Calculated properties

We ran WC on Rh2Sn3Pb (Fmm2) (at 6 GPa) and found that its density of states within about 0.2 eV of the Fermi energy is 0.399 states/eV per atom. We ran DFT (PBEsol) on Ga2IrSc (Cmcm, no. 63) (uniaxially strained by +3% along [010], zero transverse strain) and found that its density of states within about 0.2 eV of the Fermi energy is 0.631 states/eV per atom, its strain energy per atom is 9.341 meV atom⁻¹ and its uniaxial stress (+ tensile, − compressive) is 5.780 GPa.